First-principles data

O atom adsorbed on Ir(111) at an O precoverage of 9.7 nm⁻², simulation cell of 1.03 nm² in the surface plane; rev-vdW-DF2 (remark: the search may have missed a lower arrangement of the layer); shortest O–Ir bond length between adsorbate and surface 2.02 Å